Computed values

* AlB7P6As2 (space group P3m1), neutral boron antisite on the phosphorus site (BP) (site 1 of 6), 48-atom simulation cell: DFT (r2SCAN) density of states within about 0.4 eV of the Fermi level 0.067 states/eV per atom
* Cu5Ge (space group Cmmm): rVV10 density of states within about 0.4 eV of the Fermi level 0.320 states/eV per atom
* BaAuCu (space group P-6m2), neutral Au vacancy, 24-atom cell: DFT (r2SCAN) (remark: doubtful) density of states within about 0.4 eV of the Fermi level 0.427 states/eV per atom
* VTiTa3C5 (space group I4mm), neutral carbon vacancy (Vac_C) (next to 5 Ta and 1 Ti), 50-atom simulation cell: r2SCAN+SOC density of states within about 0.4 eV of the Fermi level 0.376 states/eV per atom